Formula; Symmetry; System; observed; Method; Remark; VBM depth below vacuum [eV]
Sn2GeSe6; C2/m; sheet, 2 layers; -; PBE+D3(BJ); -; 5.75
SnSb2Te4; R-3m; two-dimensional crystal, 1 ML; -; TPSS; -; 4.87
Sn2GeSi3P6; -; sheet; -; DFT (PBEsol); doubtful; 5.61
Li3N; P6/mmm; (10-10) surface, 18.8 Å film; -; DFT (PBEsol); doubtful: the cell may not be fully relaxed; 2.77
NiSnAs2(11-20); R3m; film 6.0 angstroms in thickness; -; DFT (LDA); -; 4.65
InGaPAs(010); Cm; film 10.3 angstroms in thickness; -; DFT (r2SCAN); -; 5.33
AlN; -; (11-20) slab, ca. 8 Å thick, outermost aluminum exchanged for indium; -; DFT (PBE); -; 4.89
CdZn4S4Te(11-20); R3m; film 4.0 angstroms in thickness; -; DFT (PBE); -; 5.94
HfO2; Pca21; (100) surface, 5.2 Å film; -; DFT (PBEsol); -; 7.42
HfZr2Se6; P-31m; two-dimensional crystal, 1 ML; -; PBE0@PBE; -; 6.27
Al5P3As2(100); Imm2; film 3.9 angstroms in thickness; -; DFT (PBEsol); -; 5.89
Sr2PbO4-type Cd2SnO4(010); -; film 5.1 angstroms in thickness; -; DFT (PBE); -; 5.64
HfSe2(001); P2_1/c; film 6.5 angstroms in thickness; -; DFT (PBEsol); -; 6.03
ScBiSSeTe; -; two-dimensional crystal; -; DFT (PBE); doubtful; 5.47
B3P2N; -; two-dimensional crystal; -; DFT (PBEsol); -; 4.44
Ga3PAsSb; P3m1; (11-20) surface, 8.1 Å film; -; PBEsol+D3; -; 4.81
1T-PtSe2; P-3m1; two-dimensional crystal, 3L; -; MS2; -; 4.76
chalcopyrite CuInS2(110); I-42d; film 7.9 angstroms in thickness; CuInS2 (I-42d): ionisation energy = 5.05 eV; PBE+D4; -; 5.06
delafossite AuAlO2(11-20); R-3m; film 7.2 angstroms in thickness; -; DFT (PBEsol); -; 4.61
In2CS; R3m; (11-20) surface, 7.6 Å film; -; DFT (LDA); -; 5.14
pyrite-type PtP2(001); -; film 5.7 angstroms in thickness; -; DFT (r2SCAN); -; 5.59
ZnO; -; (10-10) slab, ca. 14 Å thick, outermost zinc exchanged for cadmium; -; HSE06@PBE; -; 6.47
GaAs; -; (10-10) slab, ca. 10 Å thick, outermost arsenic exchanged for nitrogen; -; DFT (PBEsol); -; 4.85
Ga3TeSe2; -; sheet; -; HSE06@PBE; -; 6.02